formula & space group & system & theory & remark & conduction-band effective mass [m_0] \\
\hline
Mg2CdZn3S6 & P3m1 & - & PBEsol & - & 0.20 \\
Li2CaMgP2O8 & P-3 & - & PBE & - & 0.50 \\
B2 NaCl & Pm-3m & - & PBEsol & - & 0.36 \\
H2SeO4 & P2_12_12_1, no. 19 & +0.5% uniaxial strain along [010] & LDA & - & 0.61 \\
CsAu & Pm-3m & -1.5% uniaxial strain along [111] & r2SCAN & - & 0.21 \\
ordered Ba0.75Sr0.25O & Pm-3m, no. 221 & +1.5% uniaxial strain along [001] & optB88-vdW & - & 0.49 \\
Hf2TiVO8 & Cm & -0.75% uniaxial strain along [001] & PBEsol & doubtful & 2.40 \\
WMoS4 & R3m & +3% biaxial strain in the (0001) plane & GFN1-xTB (tight binding) & - & 0.79 \\